Simulation summary

According to r²SCAN+rVV10, a Hf atom (bonded to 4 N, and to O of the surface) of intact adsorbed Hf(NEtMe)4 on amorphous InGaZnO₄ with 6.9 OH groups/nm² (adsorbed at a surface density of 0.43 × 10¹⁴ per cm²) (remark: one small patch, and a learned potential made the glass; the surface is metastable, as it has a lower form; at best metastable, as a reacted form is lower) has a shortest bond length Hf-N of 2.01 Å, a longest bond length Hf-N of 2.27 Å, a bond length Hf-O (to the surface) of 2.19 Å and a height above the adsorbate-free surface's top heavy atom of 1.1 Å. According to r²SCAN+rVV10, a Hf atom (bonded to 4 N, and to 2 Si of the surface) of intact adsorbed Hf(NEtMe)4 on bare C54-TiSi2(001) (coverage 0.64 per nm²) (remark: the thin slab distorts; the surface is metastable, as it has a lower form) has a shortest bond length Hf-N of 2.05 Å, a longest bond length Hf-N of 2.36 Å, a shortest bond length Hf-Si (to the surface) of 2.88 Å, a longest bond length Hf-Si (to the surface) of 2.93 Å and a height above the adsorbate-free surface's top heavy atom of 2.6 Å.